First-principles data

With r²SCAN, we obtain for La6NiGe2S14 (P3) an rms atomic displacement of lanthanum per Cartesian direction at 298 K of 0.089 Å, an rms atomic displacement of nickel per Cartesian direction at 298 K of 0.106 Å, an rms atomic displacement of germanium per Cartesian direction at 298 K of 0.086 Å and an rms atomic displacement of sulfur per Cartesian direction at 298 K of 0.096 Å.

Calculations on BaSn (Cmcm) with r²SCAN yield a temperature coefficient of resistance (TCR) at 300 K of 0.34 % per K, a volume resistivity at 77 K of 14 micro-ohm cm, an electrical resistivity ρ at 300 K of a 8 nm wire oriented along the most favourable of the three axes of 77 micro-ohm cm, a current-weighted carrier mean free path ℓ (300 K) of 13 nm, a transport relaxation time τtr (Drude model, 300 K) of 27 fs and an electronic contribution to the thermal conductivity at 300 K (Wiedemann–Franz law) of 11 W/m-K.

With r²SCAN+rVV10, we obtain for ordered Mg0.8Zn0.2Se (R3m) a computed energy band gap of 2.54 eV.

With r²SCAN+rVV10, we obtain for CdIn2SiAs4 (I-42m) a √⟨u_c²⟩ of As at 298 K of 0.102 Å and an As RMS displacement ⊥ c at 298 K of 0.098 Å.